DFT results

intermetallic Sc₃ZnAl₂ (P4/mmm), Li_Zn, 1 in 4 by AM05 => density of electronic states g(E) within roughly 0.4 eV on either side of the Fermi level 0.633 states/eV per atom